Si: silicon with 1 C, 2 O and 2 H added, structure 07babc
functional: PBEsol
energy difference ΔE with respect to the starting configuration: -0.61 eV

HfO2: polar orthorhombic HfO2 with 1 F, 1 Si and 1 H added, and 1 Hf removed, in charge state +2, structure 0478b2
functional: r²SCAN
energy difference ΔE with respect to the starting configuration: -0.90 eV